When a Cl atom (in Cl5Si2; bonded to Si; one of 5 alike) of the adsorbed product of the step O-H* + Si2Cl6 → O-Si(SiCl3)Cl2* + HCl (SiCl3 = trichlorosilyl) on GaN(0001) with OH (θ = 3/4) and H2O (θ = 1/4) coadsorbed on separate top-layer Ga atoms (surface coverage 0.95 nm⁻²) is calculated with r2SCAN ΔSCF on r2SCAN+rVV10 geometries (remark: not checked against measurements; the slab has an unscreened polarization field; the surface is metastable, as it has a lower form; the product may have lower forms), the E_B(Cl 2p3/2) − E_B(Cl 2p3/2, Cl bonded to Si in Si2Cl6 gas) is -1.75 eV, the ΔBE_initial(Cl 2p3/2) vs. Cl bonded to Si in Si2Cl6(g) is -0.82 eV and the final-state contribution to the Cl 2p3/2 core-level shift relative to Cl bonded to Si in gas-phase Si2Cl6 is -0.93 eV.
When a N interstitial (N_i) in bixbyite In2O3 (space group Ia-3) (N↑ − N↓ equivalent to 1 μB at q = +2 and 2 μB at q = +1) is calculated with hybrid DFT (HSE06) (remark: one vibration describes it poorly; the host also self-traps holes; from an extrapolated curve; such barriers missed their lab check, and real ones can be far lower), the classical activation energy for hole capture at charge +1, from the CC diagram is 0.21 eV and the ΔE_b for h⁺ capture (Marcus), initial charge state +1 is 0.06 eV.
We ran r2SCAN+rVV10//rev-vdW-DF2 on cyclo[C(CH2CH3)(SiCl2)CHCHCHCH]* + * → cyclo[C(CH2CH3)(SiCl)CHCHCHCH]* + Cl* on CoSi2(110) (Co/Si-terminated) (remark: the same calculation in rev-vdW-DF2 missed its lab check) and found that its activation barrier relative to the adsorbed reactant is 0.36 eV.
We ran a mean-field microkinetic model on optB88-vdW//rev-vdW-DF2 (worse than guessing on published processes) on the HfN film grown by thermal ALD from sequential HfCl4 and N2H4 exposures, in that order, on Hf/N-terminated HfN(100) (doses: 10 Pa for 2 s then 100 Pa for 10 s, with 5 s purges) (remark: this model missed its lab check; the model lacks some of a nitride's states, so a lack of growth may be false; saturation is unsure, as dense layers rebuild the surface; no growth of HfN; that may be false, as this functional puts deposition too far uphill) and found that its net GPC (Hf, 100 °C) is 0.00 atoms/nm², its net GPC (N, 100 °C) is 0.00 atoms/nm², its net GPC (Hf, 200 °C) is 0.00 atoms/nm², its net GPC (N, 200 °C) is 0.00 atoms/nm², its net GPC (Hf, 300 °C) is 0.00 atoms/nm² and its net GPC (N, 300 °C) is 0.00 atoms/nm².